DFT results

When Zn3S2Se (P3m1) (+3% biaxial strain in the (0001) plane, other dimensions held) is calculated with LDA, the strain-induced change in total energy is 18.57 meV atom⁻¹ and the half-trace of the in-plane stress tensor (compression negative) is 5.146 GPa.